First-principles data

[DFT (r2SCAN)] Ta3InC2S2 (space group P63/mmc, hexagonal), (0001) surface plane: surface energy = 0.3 J/m²
[DFT (r2SCAN)] PbSn2O6 (space group P42/mnm, tetragonal): formation energy = -1.6 eV per atom
[DFT (r2SCAN)] HfSn2O6 (space group Cmmm), (100) surface: ionization energy = 7.6 eV
[NEVPT2] ordered Ba2.5Sr0.5MgSi2O8 (space group P2, monoclinic): energy of Ni²⁺'s ³T2 band = 0.90 eV, energy of Ni²⁺'s ³T1(F) band = 1.54 eV, energy of Ni²⁺'s ³T1(P) band = 3.19 eV
[r2SCAN+rVV10] FeW7Se15S (space group Cm, monoclinic): volume = 21 Å³ per atom
[hybrid DFT (HSE06)] Li2Ca2IF5 (space group P4/nmm, tetragonal): calculated band gap = 5.2 eV
[DFT (r2SCAN)] CsTh4Al3Si7 (space group P-6m2): bulk modulus = 70 GPa
[r2SCAN+rVV10] Be3SiPS2Br3 (space group I212121, orthorhombic): density = 3.30 g/cm³, energy above competing phases = 48 meV/atom, cohesive energy = 3.99 eV/atom
[BEEF-vdW, on RPBE's structures] NaCu4Zn5Sn2 (space group P4/mbm, tetragonal), (001) surface plane, slab: large (remark: relaxed again to a volume 9% larger than its try's): adsorption energy of H by BEEF-vdW = 0.12 eV
[DFT (r2SCAN)] LaP5 (space group P21/m, monoclinic): density = 3.71 g/cm³, energy above competing phases = -14 meV/atom, cohesive energy = 4.17 eV/atom
[r2SCAN, against HSE06's band edges] Sr3Al2O5F2 (space group I4/mmm, tetragonal), Cu at an interstitial site: defect's donor level, below the conduction-band bottom = 2.87 eV, defect's acceptor level, above the valence-band top = 2.10 eV, defect's deepest level, from the nearer band edge = 2.10 eV
[DFT (r2SCAN)] Cu6NbO8 (space group I422, tetragonal), (112) surface plane: ionization energy = 5.5 eV